I-precovered Mo(321) (6.3 I per nm²) with adsorbed BH<sub>2</sub>, cell cross-section 1.11 nm^2 / rev-vdW-DF2 (remark: this method missed its lab check on clean surfaces) / energy of formation from BH<sub>3</sub>(g) and H<sub>2</sub>(g) -2.18 eV / change in adsorption energy relative to the clean surface (positive = weaker binding) 0.57 eV
a Ge vacancy near the interface of HfO2/SiO2 on Si0.75Ge0.25(001) strained to Si, 4.5 Å into the Si0.75Ge0.25 from interface 4, the lower (001) face of Si0.75Ge0.25 against SiO2, at a site bonded to 1 Ge + 3 Si, Fermi level at the VBM of Si0.75Ge0.25, against Ge / HISS (remark: one site in one model; a nearby site is lower; a lower state of another sort isn't counted; not checked against measurements) / defect formation energy in charge state 0 4.39 eV
Al replacing Zr near the interface of an amorphous ZrO<sub>2</sub> layer on amorphous Al<sub>2</sub>O<sub>3</sub>, 2.7 Å into the amorphous ZrO2 from interface 1, at a site bonded to 8 O, Fermi level at the VBM of amorphous ZrO2, against fcc Al and hcp Zr / HSE06 (remark: one site in one model; includes a wider rearrangement of the stack; a hybrid's energy for a metal is a doubtful reference; not checked against measurements) / defect formation energy in charge state +1 2.54 eV
CHCHCHCHCCH<sub>2</sub>C_ads on iridium (100) / r2SCAN+rVV10//rev-vdW-DF2 (remark: the same calculation in rev-vdW-DF2 missed its lab check) / energy of formation from CH<sub>4</sub>(g) and H<sub>2</sub>(g) 5.48 eV